Computed values

Formula  Symmetry  Case  Theory  Formation energy [eV/atom]  experimental value
Hf3LaN4  R-3m, no. 166  -  DFT-r2SCAN  -1.87  -
O16OsSi7  C2, no. 5  -  DFT-r2SCAN  -2.66  -
Sc2InN  P63/mmc  no spin  DFT-r2SCAN  -1.25  -
AgLi3Sn  R3m, no. 160  -  r2SCAN+rVV10  -0.34  -
chalcopyrite ZnSnAs2  I-42d  no spin  DFT-r2SCAN  -0.26  ZnSnAs2 (I-42d): formation enthalpy = -58.6 kJ/mol
La3Pd5Si  Imma  -  r2SCAN+rVV10  -0.91  -
BaGaN  C2/m, no. 12  -  DFT-r2SCAN  -0.63  -
double perovskite AlCa2NbO6  -  -  r2SCAN+rVV10  -3.36  -
Ca4N4Ti  P-1, no. 2  -  DFT-r2SCAN  -1.36  -
Br6Ga2Sn  R3, no. 146  -  HSE06+D3  -0.81  -
Al16Rh7Sc6  Fm-3m, no. 225  -  r2SCAN+rVV10  -0.88  -
Bi3O32V16  P1, no. 1  -  r2SCAN+U  -2.35  -
HfMnCo4  F-43m  -  DFT-r2SCAN  -0.27  -
FeGaLa2O6  P21/c, no. 14  -  DFT-r2SCAN  -2.87  -
ordered Ba3Sn0.875Si0.125O5  I-4m2, no. 119  -  DFT-HSE06  -2.41  -
YMg4Pd  Pmma  -  r2SCAN+rVV10  -0.33  -